First-principles data

Task: estimate the r²SCAN result for Ta$_{4}$VRu$_{3}$ in P4/mmm, no. 123.
Answer: ħω_p (intraband, unscreened) 3.89 eV, unscreened plasma energy (minimum over polarisation directions) 3.70 eV, lowest-energy plasmon 16.20 eV, solar absorptance α$_{s}$ (opaque) 39 %, VLT (10 nm film) 14 % and spectral width of the hyperbolic regime 0.00 eV